Calculated properties

Q: What does DFT (r2SCAN) give for an O atom (bonded to 2 In, 1 Ga and 1 Zn; 3.02 Å from the defect) at interstitial H (charge -1; as H on metal; nearest metals In at 1.9 Å, In at 2.2 Å, In at 2.7 Å, In at 2.8 Å and Ga at 2.9 Å) in amorphous InGaZnO_x (In/Ga/Zn molar ratio 3/2/1) (remark: not checked against measurements; a learned potential made the glass; usually not the lowest form at this charge; without the cell's charged background, about 0.2 eV higher per unit of positive charge; with the core hole its sign may differ)?
A: The initial-state O 1s core-level binding energy shift relative to the O average in the defect-free film is -0.20 eV and the O 1s binding energy shift without final-state effects, relative to the same atom in the absence of the defect is -0.28 eV.

Task: estimate the DFT (r2SCAN) result for an O atom (neighbours Ga at 1.84 Å (which has 4 O), Ga at 1.86 Å (4 O), Ga at 2.05 Å (5 O), In at 2.50 Å (7 O)) in amorphous InGaZnO_x (In/Ga/Zn molar ratio 1/4/1) (quenched, defect-free, sample ID 5) (remark: not checked against measurements; a learned potential made the glass).
Answer: initial-state O 1s core-level binding energy shift relative to the O average in the defect-free film 0.50 eV

Q: What does DFT (r2SCAN) give for an O atom (bonded to 3 Ga; 2.87 Å from the defect) at two interstitial H from a split H2 (charge 0; as one H on metal and a hydroxyl; the metals nearest to either H are Ga at 1.6 Å, Ga at 2.4 Å, Ga at 2.5 Å, Zn at 2.8 Å and Ga at 3.0 Å) in amorphous Ga-Zn oxide (Ga:Zn = 5:1) (remark: not checked against measurements; a learned potential made the glass; with the core hole its sign may differ)?
A: The initial-state O 1s core-level binding energy shift relative to the O average in the defect-free film is 0.71 eV and the O 1s binding energy shift without final-state effects, relative to the same atom in the absence of the defect is -0.01 eV.

Task: estimate the DFT (r2SCAN) result for an O atom (bonded to 1 In, 1 Ga and 2 Zn; 2.93 Å from the defect) at an O vacancy with one H 2.1 Å away (charge -1; as H on metal; the missing O was bonded to 2 Ga and 1 Zn; the metals nearest to the vacant site are Ga at 1.4 Å, Ga at 1.4 Å, Zn at 2.1 Å, In at 3.1 Å and Zn at 3.1 Å) in amorphous InGaZnO_x (In/Ga/Zn molar ratio 1/1/2) (remark: not checked against measurements; a learned potential made the glass; metals trap two of the electrons, and in HSE06 such forms are almost never as stable as charge +1; without the cell's charged background, about 0.2 eV higher per unit of positive charge; with the core hole its sign may differ).
Answer: initial-state O 1s core-level binding energy shift relative to the O average in the defect-free film -0.23 eV and O 1s binding energy shift without final-state effects, relative to the same atom in the absence of the defect -0.49 eV